formula & system & method & remark & defect-induced initial-state Zr 3d CLS of a single atom at 1.9 Å from the centre of the defect [eV] & defect-induced initial-state Hf 4f CLS of a single atom at 2.0 Å from the centre of the defect [eV] & defect-induced initial-state Zr 3d CLS of a single atom at 2.1 Å from the centre of the defect [eV] & defect-induced initial-state O 1s CLS of a single atom at 2.4 Å from the centre of the defect [eV] & defect-induced initial-state O 1s CLS of a single atom at 2.5 Å from the centre of the defect [eV] & change in O 1s binding energy on introducing the defect (initial-state model, 2-atom average at 2.6 Å from the defect centre) [eV] \\
\hline
orthorhombic Hf0.5Zr0.5O2 between TiN(111) electrodes with 5.6 more O per nm² & O vacancy (3.8 Å into the orthorhombic Hf0.5Zr0.5O2 from the electrode's outer plane that the polarization points away from; nearest its centre are Zr at 1.9 Å, Hf at 2.0 Å and Zr at 2.1 Å) in a stack & PBEsol on r2SCAN geometries & atoms' shifts narrowly missed their lab check; one small model of the interface; the oxide has a head-to-head domain wall & -0.32 & -0.02 & -0.37 & 0.18 & 0.31 & 0.12 \\